Calculations on Nb<sub>2</sub>MoAl<sub>12</sub> (Cm, No. 8) (-0.5% [010] uniaxial strain) with r2SCAN yield a first-shell Mo bond distance (max.) of 2.842 Å and an avg. transverse strain ε<sub>T</sub> of 0.115 %.